Simulation summary

When a Ca dopant on a Ga site in wurtzite GaN (space group P6$_3$mc) (charge 0, spin 1/2, about Cs symmetry, nucleus: N with 4 Ga at 1.93 to 1.96 Å, 2.89 Å from the atom with the most spin, mean of 2 alike) is calculated with PBEsol on HSE06 geometries, the isotropic ¹⁴N hyperfine coupling a is 1.95 MHz, the axial ¹⁴N hyperfine coupling b (A∥ = a + 2b) is 3.05 MHz, the quadrupole coupling eQVzz/h of ¹⁴N is 0.28 MHz and the net spin on the atom (in its Voronoi cell) is 0.057 electrons.
We ran rev-vdW-DF2 on Al(CH$_3$)$_2$* + ZrI$_4$* → Al(CH$_3$)$_2$I* + ZrI$_3$* over Al-terminated ZrAl$_3$(110) in the D0_23 structure (remark: this method puts whole depositions too far uphill) and found that its reaction energy (each species adsorbed separately) is 0.30 eV.
When a CuInP2S6-type monolayer of CuBiP2Se6 at the transition state of uniform reversal with its dipole like the polar form's (the polar form is taken with its dipole pointing up, in an applied vertical field D/ε0, positive upward, atoms held fixed) is calculated with LDA (remark: not checked against measurements), the energy relative to its polar form at 2 V/nm is 42.94 meV per 10-atom cell.
When the band of the antisymmetric N-H stretch of hydrogen-bonded NH2 bonded to Si (6 modes per cell) at the reacting site before the step N-H* + HfCl4 → N-HfCl3* + HCl on β-Si$_3$N$_4$(10$\bar{1}$0) with NH$_2$ and NH coverages of 4.5 and 4.5 nm⁻² (supercell cross-section 1.3 nm²) is calculated with r2SCAN+rVV10 (remark: not checked against measurements), the infrared intensity (per cell, field normal to the surface) is 0.1 km/mol.
We ran r2SCAN ΔSCF on r2SCAN+rVV10 geometries on a surface Cu atom (bonded to 2 H and O, and to Si of the adsorbate; 0.3 Å below the adsorbate-free surface's top heavy atom) beside reacted SiH2(NEt2)2 (split into C8H21N2Si (on Cu and O) and H (on Cu)) on bare Cu$_2$O (111) substrate (coverage = 0.81/nm2) (remark: its lab check passed, but had no case like this; another termination may be more stable; the surface is metastable, as it has a lower form; includes a rearrangement of the slab; its calibration, in a metal, may not carry over; other products may be lower; less sure for a transition metal in a compound) and found that its core-level Cu 2p3/2 binding energy (from the vacuum level of the adsorbate-free surface, calibrated to one measured line) is 938.11 eV.
We ran r2SCAN+rVV10//rev-vdW-DF2 on the reaction Ru(dmpd)2* → Ru(dmpd)* + dmpd* on Ru(10-15) precovered with 5.9 NH per nm² (1.69 nm² cell, dmpd: 2,4-dimethylpentadienyl) (remark: the same calculation in rev-vdW-DF2 missed its lab check on clean surfaces' barriers; the layer rearranges into a higher form than its reference, and a lower one may exist; the search may have missed a lower arrangement of the layer; DFT didn't follow the whole path; the clean surface's value is doubtful) and found that its energy of the transition state less that on the clean surface, both relative to the gas is 3.13 eV.
We ran LAK on r2SCAN geometries on an In atom (bonded to 6 O at 2.16 to 2.26 Å) in amorphous In-Ga-Zn oxide (In:Ga:Zn = 3:1:1) (defect-free, quenched sample 6) (remark: such values missed their lab check, which had only other elements; a learned potential made the glass; the sign means little, as η is near 1) and found that its quadrupole coupling C_Q of ¹¹⁵In is -96 MHz.
When the removal of one surface atom as SiS(g) on pristine CoSi$_2$(111) slab with Si-Co-Si trilayer termination after S adsorption at 16.4 per nm² (1.10 nm^2 surface supercell) is calculated with RPBE//r2SCAN+rVV10 (remark: not checked against measurements; a rebuilt layer, which a real surface needn't reach; an upper bound; may include the layer's own relaxation), the removal energy (at the easiest site found, with any ligands taken from the surface) is 2.52 eV.
When the complex formed by an Al dopant on a Si site and the O interstitial in 4H-SiC (4H polytype, charge +1, Cs symmetry, local vibrational mode: the 2nd highest of 4, mostly of atoms other than the defect's O and Al) is calculated with RPBE at r2SCAN's lattice (remark: may lie within the host's longitudinal optical band), the harmonic wavenumber is 975 cm-1.
When an As-vacancy defect close to the Al$_2$O$_3$-on-GaAs(001) interface (GaAs termination: Ga) (site 1.7 Å inside GaAs from interface 1, where the upper (001) face of GaAs, terminated by cations, meets Al$_2$O$_3$, with 4 Ga nearest neighbours) is calculated with HISS (remark: one site in one model; the defect moves or rebonds away from this site; includes a wider rearrangement of the stack; not converged with the cell's size; the same calculation in HSE06 missed its lab check), the transition level above valence band of GaAs (-1/-3) is 1.22 eV.
When beryllium interstitial in amorphous Ti$_{35}$Al$_{15}$N$_{50}$ (relaxation started from the biggest holes in the network, averaged over sites) is calculated with PBEsol on r2SCAN geometries (remark: not checked against measurements; a learned potential made the glass; the glass settled further at some sites), the solution energy (against bulk Be) is -0.24 eV.
We ran r2SCAN on a Ga atom (bonded to 4 O; 2.78 Å from the defect) at interstitial H (charge -1; as a hydroxyl; nearest metals Ga at 2.6 Å, Ga at 2.6 Å, Ga at 2.8 Å, Ga at 3.4 Å and Zn at 3.4 Å) in amorphous mixed oxide of indium, gallium and zinc in the atomic proportions 2:3:1 (remark: not checked against measurements; a learned potential made the glass; it may ionize in a larger cell; metals trap two of the electrons, and in HSE06 such forms are almost never as stable as charge +1; without the cell's charged background, about 0.2 eV higher per unit of positive charge; with the core hole its sign may differ) and found that its initial-state Ga 1s binding-energy shift (relative to its element's mean in the defect-free film) is 0.06 eV and its initial-state Ga 1s binding-energy shift (relative to the same atom without the defect) is -0.08 eV.